{"formula": "C28H32O4S2", "sg": "P-1", "xc": "r²SCAN+rVV10", "carbon 2p occupation number per atom": 2.8, "centre of gravity of the occupied C 2p states with respect to the top of the valence band [eV]": -5.53, "hydrogen 1s occupation number per atom": 0.7, "centre of gravity of the occupied H 1s states with respect to the top of the valence band [eV]": -5.79, "oxygen 2p occupation number per atom": 4.2, "centre of gravity of the occupied O 2p states with respect to the top of the valence band [eV]": -5.13}
{"formula": "ordered Cs1.5K0.5OsO4", "sg": "P-3m1", "case": "osmium-189 Mössbauer spectra", "xc": "DFT (r2SCAN)", "Os IS (vs. 189Ir source) [mm/s]": -1.52}
{"formula": "ScZr", "sg": "Cmcm", "xc": "DFT (r2SCAN)", "electric field gradient (EFG) Vzz at scandium nuclei [×10²¹ V/m²]": 1.14, "η of the EFG at Sc": 0.51, "size of the Sc NMR quadrupolar coupling CQ [MHz]": 6.07, "maximum scandium nuclear quadrupole resonance (NQR) frequency [MHz]": 1.27, "electric field gradient (EFG) Vzz at zirconium nuclei [×10²¹ V/m²]": -5.74, "η of the EFG at Zr": 0.75}
{"formula": "V6O7F5", "sg": "P1", "xc": "r²SCAN+U", "elastic modulus c24 [GPa]": -25.0, "elastic modulus c25 [GPa]": -15.0, "elastic modulus c26 [GPa]": -23.4, "elastic modulus c34 [GPa]": -20.1, "elastic modulus c35 [GPa]": -10.6, "elastic modulus c36 [GPa]": -14.2}